Calculated properties

When H trapped at a vacancy of V in V2AlC [P63/mmc] (H next to 3 V, one Al atom moved from its own site to a site of V) is calculated with r²SCAN, the energy quantum of the softest of the three localised hydrogen vibrations with the host held fixed is 129 meV, the H LVM energy (middle of 3 modes, fixed host) is 133 meV and the highest vibrational mode energy ħω of H (host atoms fixed) is 138 meV.
We ran r²SCAN on the V_Al–H complex in OsAl [Pm-3m, no. 221] (H coordinated by 1 Os and 3 Al, one Os atom displaced from its own site onto the Al sublattice) and found that its energy quantum of the softest of the three localised hydrogen vibrations with the host held fixed is 86 meV, its H LVM energy (middle of 3 modes, fixed host) is 88 meV and its highest vibrational mode energy ħω of H (host atoms fixed) is 236 meV.
When the V_Mo–H complex in Mo₃Al [Pm-3n, no. 223] (H adjacent to 3 Mo and 1 Al) is calculated with r²SCAN, the energy quantum of the softest of the three localised hydrogen vibrations with the host held fixed is 113 meV, the H LVM energy (middle of 3 modes, fixed host) is 113 meV and the highest vibrational mode energy ħω of H (host atoms fixed) is 165 meV.
We ran r²SCAN on an interstitial H atom in PtAl₂ [Fm-3m, no. 225] (ground-state configuration, H adjacent to 1 Pt) and found that its energy quantum of the softest of the three localised hydrogen vibrations with the host held fixed is 43 meV, its H LVM energy (middle of 3 modes, fixed host) is 43 meV and its highest vibrational mode energy ħω of H (host atoms fixed) is 231 meV.
When H diffusing interstitially in ZrN [Fm-3m, no. 225] (highest saddle point along the three-dimensional migration path, H adjacent to 2 Zr and 2 N) is calculated with r²SCAN, the energy ħω of the lower of the two H modes transverse to the diffusion path (frozen lattice) is 123 meV and the vibrational quantum of H for the higher of two modes orthogonal to the reaction coordinate (rigid host) is 332 meV.
When the V_C–H complex in TiC [Fm-3m, no. 225] (H coordinated by 6 Ti) is calculated with r²SCAN, the energy quantum of the softest of the three localised hydrogen vibrations with the host held fixed is 99 meV, the H LVM energy (middle of 3 modes, fixed host) is 99 meV and the highest vibrational mode energy ħω of H (host atoms fixed) is 99 meV.
When interstitial H in Co [Fm-3m] (ferromagnetic, most stable site, H next to 6 Co) is calculated with RPBE, the energy quantum of the softest of the three localised hydrogen vibrations with the host held fixed is 105 meV, the H LVM energy (middle of 3 modes, fixed host) is 105 meV and the highest vibrational mode energy ħω of H (host atoms fixed) is 105 meV.
When an interstitial H atom in Ti₂AlC [P6₃/mmc, no. 194] (another low-energy site, H with 3 Al and 2 Ti neighbors, 1.76 Å from the nearest ideal Al lattice position) is calculated with r²SCAN, the energy quantum of the softest of the three localised hydrogen vibrations with the host held fixed is 79 meV, the H LVM energy (middle of 3 modes, fixed host) is 105 meV and the highest vibrational mode energy ħω of H (host atoms fixed) is 105 meV.
We ran r²SCAN on the V_C–H complex in Ti₂CN [I4₁/amd, no. 141] (H coordinated to 6 Ti, one N atom shifted from its own site onto the C sublattice) and found that its energy quantum of the softest of the three localised hydrogen vibrations with the host held fixed is 100 meV, its H LVM energy (middle of 3 modes, fixed host) is 101 meV and its highest vibrational mode energy ħω of H (host atoms fixed) is 103 meV.
We ran r²SCAN on H migration by the interstitial mechanism in W2C [P-31m] (at the highest saddle for diffusion in three dimensions, H next to 4 W and 3 C) and found that its energy ħω of the lower of the two H modes transverse to the diffusion path (frozen lattice) is 183 meV and its vibrational quantum of H for the higher of two modes orthogonal to the reaction coordinate (rigid host) is 239 meV.
We ran r²SCAN on H migration by the interstitial mechanism in IrSi [Pnma] (at the highest saddle for diffusion along [010], H next to 2 Ir and 1 Si) and found that its energy ħω of the lower of the two H modes transverse to the diffusion path (frozen lattice) is 90 meV and its vibrational quantum of H for the higher of two modes orthogonal to the reaction coordinate (rigid host) is 232 meV.
We ran r²SCAN on the V_Ir–H complex in IrO₂ [P4₂/mnm, no. 136] (H coordinated by 1 O) and found that its energy quantum of the softest of the three localised hydrogen vibrations with the host held fixed is 56 meV, its H LVM energy (middle of 3 modes, fixed host) is 110 meV and its highest vibrational mode energy ħω of H (host atoms fixed) is 416 meV.
When an interstitial H atom in TiN [Fm-3m, no. 225] (a further low-energy defect structure, 1 N adjacent to the H atom, which lies 1.00 Å from the closest ideal N site) is calculated with r²SCAN, the energy quantum of the softest of the three localised hydrogen vibrations with the host held fixed is 147 meV, the H LVM energy (middle of 3 modes, fixed host) is 147 meV and the highest vibrational mode energy ħω of H (host atoms fixed) is 340 meV.
We ran r²SCAN on H diffusing interstitially in ZrC [Fm-3m, no. 225] (highest saddle point along the three-dimensional migration path, H adjacent to 4 C and 4 Zr) and found that its energy ħω of the lower of the two H modes transverse to the diffusion path (frozen lattice) is 145 meV and its vibrational quantum of H for the higher of two modes orthogonal to the reaction coordinate (rigid host) is 145 meV.
When interstitial H in Ru [P63/mmc] (most stable site, H next to 6 Ru) is calculated with r²SCAN, the energy quantum of the softest of the three localised hydrogen vibrations with the host held fixed is 111 meV, the H LVM energy (middle of 3 modes, fixed host) is 124 meV and the highest vibrational mode energy ħω of H (host atoms fixed) is 124 meV.
When an interstitial H atom in NbN [P-6m2, no. 187] (lowest-energy site, H coordinated by 3 Nb and 6 N) is calculated with r²SCAN, the energy quantum of the softest of the three localised hydrogen vibrations with the host held fixed is 87 meV, the H LVM energy (middle of 3 modes, fixed host) is 249 meV and the highest vibrational mode energy ħω of H (host atoms fixed) is 249 meV.
We ran r²SCAN on an interstitial H atom in TiAl [P4/mmm, no. 123] (lowest-energy site, H coordinated by 2 Al and 4 Ti) (remark: run without spin, though r2SCAN would give the crystal moments) and found that its energy quantum of the softest of the three localised hydrogen vibrations with the host held fixed is 56 meV, its H LVM energy (middle of 3 modes, fixed host) is 140 meV and its highest vibrational mode energy ħω of H (host atoms fixed) is 140 meV.
When the V_C–H complex in MoC [P-6m2, no. 187] (H adjacent to 6 Mo and 8 C) is calculated with r²SCAN, the energy quantum of the softest of the three localised hydrogen vibrations with the host held fixed is 82 meV, the H LVM energy (middle of 3 modes, fixed host) is 88 meV and the highest vibrational mode energy ħω of H (host atoms fixed) is 88 meV.
We ran r²SCAN on the V_N–H complex in TaN [P-6m2, no. 187] (H adjacent to 6 Ta and 2 N) and found that its energy quantum of the softest of the three localised hydrogen vibrations with the host held fixed is 50 meV, its H LVM energy (middle of 3 modes, fixed host) is 50 meV and its highest vibrational mode energy ħω of H (host atoms fixed) is 110 meV.
We ran r²SCAN on H diffusing interstitially in VSi₂ [P6₂22, no. 180] (H at the maximum of the energy profile for [001] diffusion, with 1 V and 3 Si as neighbors) and found that its energy ħω of the lower of the two H modes transverse to the diffusion path (frozen lattice) is 147 meV and its vibrational quantum of H for the higher of two modes orthogonal to the reaction coordinate (rigid host) is 217 meV.
We ran r²SCAN on an interstitial H atom in TiAl₃ [I4/mmm, no. 139] (lowest-energy site, H coordinated by 1 Ti and 4 Al) and found that its energy quantum of the softest of the three localised hydrogen vibrations with the host held fixed is 80 meV, its H LVM energy (middle of 3 modes, fixed host) is 80 meV and its highest vibrational mode energy ħω of H (host atoms fixed) is 186 meV.
We ran r²SCAN on an interstitial H atom in VC [Fm-3m, no. 225] (ground-state configuration, H adjacent to 1 C) (remark: run without spin, though r2SCAN would give the crystal moments) and found that its energy quantum of the softest of the three localised hydrogen vibrations with the host held fixed is 138 meV, its H LVM energy (middle of 3 modes, fixed host) is 138 meV and its highest vibrational mode energy ħω of H (host atoms fixed) is 292 meV.
We ran r²SCAN on an interstitial H atom in NbC [Fm-3m, no. 225] (ground-state configuration, H adjacent to 1 C) and found that its energy quantum of the softest of the three localised hydrogen vibrations with the host held fixed is 134 meV, its H LVM energy (middle of 3 modes, fixed host) is 134 meV and its highest vibrational mode energy ħω of H (host atoms fixed) is 306 meV.
We ran r²SCAN on H diffusing interstitially in Ti₂N [P4₂/mnm, no. 136] (H at the maximum of the energy profile for [001] diffusion, neighboring 6 Ti) and found that its energy ħω of the lower of the two H modes transverse to the diffusion path (frozen lattice) is 70 meV and its vibrational quantum of H for the higher of two modes orthogonal to the reaction coordinate (rigid host) is 211 meV.
We ran r²SCAN on H diffusing interstitially in CuAl₂ [I4/mcm, no. 140] (H at the maximum of the energy profile for [001] diffusion, neighboring 4 Al) and found that its energy ħω of the lower of the two H modes transverse to the diffusion path (frozen lattice) is 123 meV and its vibrational quantum of H for the higher of two modes orthogonal to the reaction coordinate (rigid host) is 123 meV.
We ran r²SCAN on H trapped at a vacancy of Ru in RuTi [Pm-3m] (H next to 1 Ru and 4 Ti) and found that its energy quantum of the softest of the three localised hydrogen vibrations with the host held fixed is 102 meV, its H LVM energy (middle of 3 modes, fixed host) is 102 meV and its highest vibrational mode energy ħω of H (host atoms fixed) is 191 meV.
When an interstitial H atom in Ta₂AlC [P6₃/mmc, no. 194] (lowest-energy site, H coordinated by 3 Al and 2 Ta) is calculated with r²SCAN, the energy quantum of the softest of the three localised hydrogen vibrations with the host held fixed is 92 meV, the H LVM energy (middle of 3 modes, fixed host) is 108 meV and the highest vibrational mode energy ħω of H (host atoms fixed) is 108 meV.
We ran r²SCAN on an interstitial H atom in IrAl [Pm-3m, no. 221] (lowest-energy site, H coordinated by 2 Ir and 4 Al) (remark: the real crystal is probably full of vacancies, unlike this ideal one) and found that its energy quantum of the softest of the three localised hydrogen vibrations with the host held fixed is 86 meV, its H LVM energy (middle of 3 modes, fixed host) is 86 meV and its highest vibrational mode energy ħω of H (host atoms fixed) is 218 meV.